We ran r²SCAN on the Ca-In-Sn compound Ca2In3Sn3 (#47) and found that its V/N is 26.2 Å3/atom.
We ran r²SCAN on the Pd-Pt-Cu compound Pd6Pt5Cu (#65) and found that its V/N is 14.8 Å3/atom.
When the Mg-Au-Ga compound Mg2AuGa2 (#12) is calculated with r²SCAN, the V/N is 18.6 Å3/atom.
When the Ba-Pd-Ga compound Ba4PdGa (#15) is calculated with r²SCAN, the V/N is 41.7 Å3/atom.